r²SCAN+rVV10//rev-vdW-DF2 run on RuO4 adsorbed on Al-terminated RuAl(100) (remark: the same calculation in rev-vdW-DF2 missed its lab check on binding energies; the surface itself rearranges) finished: ΔG of adsorption at 200 °C and a pressure of 10 Pa, harmonic adsorbate model = -6.88 eV, ΔG of adsorption at 300 °C and a pressure of 10 Pa, harmonic adsorbate model = -6.59 eV, ΔG of adsorption at 400 °C and a pressure of 10 Pa, harmonic adsorbate model = -6.31 eV
r²SCAN-D4//ωB97X-D3(BJ) run on the gas-phase ion-pair formation e⁻ + BF3(py) → BF2(py)⁺ + F⁻ + e⁻, py: pyridine (remark: not checked against measurements) finished: thermodynamic threshold (T = 0 K) = 8.44 eV
r²SCAN ΔSCF on r²SCAN+rVV10 geometries run on clean (0001) surface of cobalt, Mo atom (bonded to 6 C, and to 2 Co of the surface) of intact adsorbed Mo(CO)6, coverage 1.19 × 10¹⁴ cm⁻² (remark: not checked against measurements; at best metastable, as a reacted form is lower; less sure for a transition metal in a compound) finished: Mo 3d5/2 core-level shift vs. Mo bonded to 6 C in gaseous molybdenum hexacarbonyl (adsorbate-free surface work function added) = -1.97 eV, initial-state part of the Mo 3d5/2 shift (relative to Mo bonded to 6 C in gaseous hexacarbonylmolybdenum, after adding the adsorbate-free surface's work function) = 0.51 eV, final-state (screening) part of the Mo 3d5/2 shift (relative to Mo bonded to 6 C in gaseous hexacarbonylmolybdenum, after adding the adsorbate-free surface's work function) = -2.48 eV
r²SCAN+rVV10 run on tetragonal P42/nmc ZrO₂ with Sc and Ta substituting 6.25% and 6.25% of the cations, respectively, zero external stress, random alloy modelled by one Zr₂₈Sc₂Ta₂O₆₄ SQS finished: mean atomic charge of Sc from Bader analysis = 2.14 e, mean atomic charge of Zr from Bader analysis = 2.70 e, mean atomic charge of Ta from Bader analysis = 3.02 e, mean atomic charge of O from Bader analysis = -1.34 e
DFT-PBEsol run on wurtzite GaN with Ca on 8.33% of the cation sites and Hf on 8.33% of the cation sites, (0001) film at 0% biaxial strain, one quasi-random Ga40Ca4Hf4N48 cell (remark: the same calculation in r2SCAN+rVV10 missed its lab check) finished: ion-clamped dielectric constant perpendicular to c = 6.15, ε∞ (E ∥ c) = 6.37
r²SCAN+rVV10 run on a free-standing (001) film of 6 cation layers cut from polar orthorhombic (Pca21) ZrO2, polar axis c, with 2 HF taken up on each face per 27 Å² cell, faces named by its polarization as cut (remark: not checked against measurements; the film left that phase as it relaxed, and what it became depends on the search) finished: excess stress per surface in the direction of the 5.06 Å cell edge (positive values tensile) = -5.04 N/m, excess in-plane normal force per unit width per face perpendicular to the 5.06 Å cell edge (positive in tension) = -5.85 N/m, magnitude of the shear component of the excess stress per face along the 5.06 Å axis = 0.03 N/m
r²SCAN ΔSCF on r²SCAN+rVV10 geometries run on CoSi₂(111) (bare, Si-Co-Si termination), N atom (bonded to H, C and Si, and to Si of the surface) of intact adsorbed SiH2(NHtBu)2, coverage 0.91 × 10¹⁴ cm⁻² (remark: not checked against measurements; at best metastable, as a reacted form is lower) finished: core-level N 1s binding-energy shift (relative to N bonded to H, C and Si in gaseous SiH2(NHtBu)2, after adding the adsorbate-free surface's work function) = 0.88 eV, initial-state part of the N 1s shift (relative to N bonded to H, C and Si in gaseous SiH2(NHtBu)2, after adding the adsorbate-free surface's work function) = 3.49 eV, final-state (screening) part of the N 1s shift (relative to N bonded to H, C and Si in gaseous SiH2(NHtBu)2, after adding the adsorbate-free surface's work function) = -2.61 eV
DFT-HSE06 run on O_i in a-InGaZnO₄, site with a peroxo group for q = 0, binding Ga (1.88 Å) and Zn (2.07 Å) through one O, and two Zn (2.00, 2.22 Å) through the other (remark: a learned potential made the glass; not checked against measurements, and a related check on crystals missed; a single hole may be bound too weakly; one site in one model; includes a lasting rearrangement of the glass) finished: transition level ε(-2/-1) measured down from the CBM = 1.51 eV, transition level ε(-2/-1) measured from the VBM = 1.07 eV
B2GP-PLYP-D3(BJ)//ωB97X-D3(BJ) run on the gas-phase dissociative electron attachment e⁻ + Mo(EtCp)2H → Mo(EtCp)2⁻ + H (remark: not checked against measurements) finished: thermodynamic threshold (T = 0 K) = 1.93 eV
rev-vdW-DF2//r²SCAN+rVV10 run on non-crystalline Al₂O₃ with 7.2 surface OH groups per square nanometer, inhibitor layer of benzoic acid (bound by PhCOOH + OH* → C7H5O2* + H2O), 1.11 nm² supercell (remark: r2SCAN+rVV10 missed its lab check on layers' densities and losses; one patch of a glass that a learned potential made; the slab has a lower form) finished: differential reaction energy per molecule between coverages of 0 and 0.9 nm⁻² = -0.75 eV, differential reaction energy per molecule between coverages of 0.9 and 1.8 nm⁻² = -0.92 eV, differential reaction energy per molecule between coverages of 1.8 and 2.7 nm⁻² = -0.40 eV, differential reaction energy per molecule between coverages of 2.7 and 3.6 nm⁻² = -0.37 eV, differential reaction energy per molecule between coverages of 3.6 and 4.5 nm⁻² = -0.42 eV, differential reaction energy per molecule between coverages of 4.5 and 5.4 nm⁻² = 1.16 eV
optB88-vdW//rev-vdW-DF2 run on CHCO(a) → CHC(a) + O(a) on the Cu(111) facet (remark: not checked against measurements) finished: energy of reaction with all species adsorbed separately = 1.01 eV
DFT-HSE06 run on NH₂_Se defect in free-standing single-layer 2H-WSe₂ (remark: such values missed their lab check) finished: transition level ε(0/+1) measured from the VBM = 1.21 eV, transition level ε(0/+1) measured down from the CBM = 0.86 eV, vacuum-referenced (+1/0) charge transition level = -4.26 eV
r²SCAN+rVV10 run on amorphous SiN:H containing 20 at.% hydrogen (modeled as Si₄₄N₆₂H₂₆), reaction Si-N + H2S → Si-SH + H-N of one molecule with one Si-N bond, at one 1.79 Å bond picked for a low transition state, with the attacked Si bonded to 1 H and 3 N, and the leaving N to 1 H and 2 Si at angles of 119° and 126° to the bond, in the product (remark: the glass is a bond-switching model) finished: internuclear distance r between the attacked silicon and the leaving nitrogen = 2.77 Å, internuclear distance r between the attacked silicon and the sulfur of the attacking molecule = 2.17 Å, distance between the S of the molecule and the transferred H = 2.42 Å, distance d(N–H) between the leaving and transferred atoms = 1.02 Å
optB88-vdW//r²SCAN+rVV10 run on non-crystalline SiO₂ with 4.1 surface OH groups per square nanometer, reaction O-H* + MoOF4 → O-MoOF3* + HF at a full inhibitor layer of (dimethylamino)trimethylsilane (bound by SiMe3(NMe2) + H* → SiC3H9* + C2H7N; 2.8 per nm²), less one molecule per cell,, 1.45 nm² supercell (remark: not checked against measurements; one patch of a glass that a learned potential made; the slab has a lower form) finished: transition-state level, with the zero of energy at the separated reactants = 0.16 eV, energy barrier with respect to the adsorbed state = 0.98 eV, shift of the transition-state energy by the inhibitor, inhibited less uninhibited surface, each at its best site = 0.70 eV, energy of the adsorbed products relative to the separated reactants = -0.57 eV, overall reaction energy, separated reactants to separated products = 0.09 eV
HSE06 on r²SCAN+rVV10 geometries run on polar Pca2₁ phase of ZrO₂ with 6.25 cat.% Gd and compensating vacancies on 1.56% of O sites, (111) film, 0% biaxial strain, Zr₃₀Gd₂O₆₃ SQS cell, homogeneous polarization switching via Pbcm with O crossing the cation planes (remark: 4f levels left out) finished: calculated VBM–CBM gap (at the transition state) = 4.63 eV
ωB97M(2)//PBE0-D3(BJ) run on gas-phase reaction Ir(Me-amd)(chd) + H2 → IrH(chd) + HMe-amd, Me-amd: N,N'-dimethylacetamidinato, chd: 1,3-cyclohexadiene (remark: not checked against measurements; the saddle lies below the separated products; oxidative addition wasn't searched) finished: single-step enthalpy barrier at 298 K from separated reactants = 57.7 kJ mol⁻¹
rev-vdW-DF2 run on PF₃* adlayer on β-Mo₂N(001) (Mo/N termination), surface cell area 1.08 nm² (remark: not checked against measurements; at best metastable in rev-vdW-DF2) finished: coverage-averaged adsorption energy at 0.9/nm², per adsorbate, negative when stable = -1.45 eV, coverage-averaged adsorption energy at 3.7/nm², per adsorbate, negative when stable = -1.42 eV, coverage-averaged adsorption energy at 4.6/nm², per adsorbate, negative when stable = -1.40 eV
HSE06-D3(BJ)//r²SCAN+rVV10 run on a-Si₃N₄ with 4.3 NH₂/nm² and 4.3 NH/nm², RuO4 adsorbed on a full inhibitor layer of butanoic acid (bound by nPrCOOH + NH2* → C4H7O2* + NH3; 4.3 per nm²), 1.16 nm² supercell (remark: not checked against measurements; one patch of a glass that a learned potential made; the slab has a lower form) finished: energy of molecular adsorption, with negative values meaning bound = -0.54 eV
r²SCAN+rVV10 run on rock salt AlN with Mg on 25% of the cation sites and Ti on 25% of the cation sites, stress-free, one quasi-random Al24Mg12Ti12N48 cell finished: mean atomic charge of Al from Bader analysis = 2.53 e, mean atomic charge of Ti from Bader analysis = 2.09 e, mean atomic charge of Mg from Bader analysis = 1.71 e, mean atomic charge of N from Bader analysis = -2.22 e
DFT-HSE06 run on 4H-SiC [P63mc], interstitial H next to interstitial N, 4H polytype, charge +1, spin 1/2, about Cs symmetry, nucleus: Si with 1 N at 1.77 Å and 3 C at 1.82 to 1.88 Å, 1.77 Å from the atom with the most spin finished: ∫(ρ↑ − ρ↓) dV over the atom's Voronoi cell = 0.005 electrons, s-orbital spin population in the atom's PAW sphere = -0.002 electrons, integrated p spin density inside the atomic PAW sphere = -0.005 electrons, atomic d spin population ρ_d (PAW sphere) = 0.006 electrons
r²SCAN+rVV10 run on monoclinic (P21/c) HfO2 with Si on 6.25% of the cation sites, clamped to the polar phase's (111) plane at 0% biaxial strain, in its own lowest orientation, one quasi-random Hf30Si2O64 cell (remark: the monoclinic phase is strongly distorted) finished: cell volume normalised by the number of cation sites = 34.61 Å3, mean in-plane stress (tensile positive) = 3.7 GPa
DFT (LDA) run on AgNbO₃ with the perovskite structure, P21/c, cell relaxed at zero pressure, pseudocubic frame with a ≤ b ≤ c (remark: the same calculation in PBEsol on the r2SCAN+rVV10 structure missed its lab check) finished: ion-clamped dielectric constant in the a direction = 7.77, high-frequency dielectric constant along b = 7.77, optical permittivity ε_∞ along c = 7.38
ωB97X-D3(BJ) run on gaseous AlMe(SiMe3)⁺, singlet, cation of: methyl(trimethylsilyl)aluminium finished: central atom–ligand distance d(Al–C) = 1.912 Å, Al–Si interatomic distance = 2.480 Å, θ(C–Al–Si) = 180 °
optB88-vdW//rev-vdW-DF2 run on C₂H₅* → CH₃* + CH₂* on Al/Co-terminated CoAl(110) (remark: the same calculation in rev-vdW-DF2 missed its lab check) finished: E_a from the adsorbed reactant = 1.13 eV
PBE0-D3(BJ)//ωB97X-D3(BJ) run on gas-phase electron-impact dissociative ionization e + Fe(C₂H₄)(CO)₃ → Fe(C₂H₄)(CO)₂⁺ + CO + 2e (remark: not checked against measurements; a ground state's spin is unsure) finished: thermodynamic threshold (T = 0 K) = 7.86 eV
optB88-vdW//rev-vdW-DF2 run on atomic Al adsorbed on Al/Ni-terminated NiAl(110) precovered with 6.4 O per nm², surface cell area 0.94 nm² (remark: the same calculation in rev-vdW-DF2 missed its lab check on clean surfaces; the search may have missed a lower arrangement of the layer) finished: formation energy with solid elemental Al as reference = -0.58 eV, shift in adsorption energy vs. the clean surface (positive if weaker) = -0.70 eV
r²SCAN with HSE06 band edges run on HfSiO4 [I41/amd], C on O's site, with the pure elements as reservoirs (remark: not checked against measurements) finished: defect formation enthalpy with the Fermi energy at midgap = 8.93 eV, energetically most favorable charge state, Fermi level halfway between VBM and CBM = -1 e
ωB97M-V//ωB97X-D3(BJ) run on the gas-phase dissociation IrH2Cl2 → IrHCl2 + H (remark: not checked against measurements) finished: 0 K bond dissociation energy = 2.71 eV
ωB97X-D3(BJ) run on the gas-phase reaction RuO4 + SiCl(OSiH3)3 → RuO3(OSi(OSiH3)3)Cl, second reactant: a molecular model of a chloride; surface modeled: silica finished: activation entropy at 298 K and 1 bar relative to the separated reactants on the singlet surface = -207.0 J/(mol K), zero-point energy of the singlet transition state relative to the separated reactants = 4.4 kJ mol⁻¹
PBEsol (partly with r²SCAN force constants) + T-matrix and Boltzmann transport run on wurtzite AlN [P63mc], Ba on Al's site, charge -1, no free-carrier scattering, averaged over directions (remark: the same calculation in r2SCAN missed its lab check on dopants that give free carriers; the defect's scattering is probably a little low; from a small supercell, whose images affect the defect strongly) finished: phonon thermal conductivity at room temperature and a defect density of 1 × 10¹⁷ cm⁻³ = 309 W/m·K, lattice thermal conductivity κ_L (300 K, 1e18 defects/cm³) = 289 W/m·K, phonon contribution to the thermal conductivity at room temperature with 1 × 10¹⁹ defects per cm³ = 218 W/m·K, κ_ph (T = 300 K, N_def = 1 × 10²⁰ cm⁻³) = 91.7 W/m·K, lattice part of the thermal conductivity at room temperature with 1 × 10²¹ defects per cm³ = 22.7 W/m·K
PBEsol Born charges run on dimerized Si(100) slab (2×1 reconstruction, one terminal H per dimer atom), cell's unreacted Si-H bonds (7, held in place) around the step Si-H* + HfCl4 → Si-Cl* + HfHCl3, cell area 1.2 nm² (remark: not checked against measurements; the product may have lower forms; rough, from few k-points) finished: ΣI_IR of their stretches (after the step, E ∥ surface normal) = 75 km/mol
r²SCAN+rVV10 run on amorphous sp²-bonded BN, one HCl molecule, at one cell's lowest site, centred 3.25 Å from the nearest atom of the undisturbed glass, closest contact H to N 2.16 Å, at rest (remark: the glass is a bond-switching model; for the intact gas, which may also react with the glass) finished: net AIM charge on the molecule = -0.03 e, length of the intramolecular bond (r_intra) = 1.308 Å, max. glass-atom displacement = 0.07 Å, ΔE_strain of the amorphous host = 0.03 eV